| Formula | System | Method | Remark | Result |
|---|---|---|---|---|
| reconstructed amorphous SiO2 with F | one impact of a neutral 15 eV Ar atom, incident along the normal, aimed at a point 0.1 Å from the highest atom, which is F, on a line that passes 0.10 Å from F 0.8 Å above the top and 1.02 Å from Si 0.4 Å below the top, slab at 0 K | PBEsol molecular dynamics | not checked against measurements; one trajectory, not a mean; a learned potential made the glass | largest depth attained by Ar along the inward normal from the uppermost host atom (negative above it) 2.21 Å; greatest recoil energy of any of the slab's atoms 8.47 eV |
| rearranged form of amorphous Si3N4 with F and NH | one impact of a neutral 50 eV Ar atom, incident at 30° from the normal, on a line that passes 1.59 Å from H 1.0 Å below the top and 1.66 Å from N 1.8 Å below the top, slab at 0 K | RPBE molecular dynamics | not checked against measurements; one trajectory, not a mean; a learned potential made the glass | largest depth attained by Ar along the inward normal from the uppermost host atom (negative above it) 3.16 Å; greatest recoil energy of any of the slab's atoms 13.91 eV |
| freestanding 1LG | one impact of a neutral 50 eV Ar atom, incident at 55° from the normal, on a line that passes 1.92 Å from C at the top and 1.27 Å from C at the top, slab at 0 K | r2SCAN molecular dynamics | one trajectory, not a mean | largest depth attained by Ar along the inward normal from the uppermost host atom (negative above it) -1.19 Å; shortest distance reached between the projectile and any carbon atom 1.60 Å; peak recoil kinetic energy of any single C atom in the slab 3.82 eV |